DFT results

crystal  symmetry  method  formation energy per atom [eV/atom]
NaZr3Te6  P-31m, No. 162  r²SCAN+rVV10  -1.09